Calculated properties

r2SCAN run on Si vacancy with added H near the interface of pseudomorphic Si0.75Ge0.25 on Si(001), 3.4 Å on the silicon side of interface no. 1 (remark: one site in one model; a nearby site is lower; a lower state of another sort isn't counted; not checked against measurements) finished: binding energy (positive if bound) relative to interstitial H 6.8 Å into the Si (Fermi level at the VBM of Si0.75Ge0.25) = 2.08 eV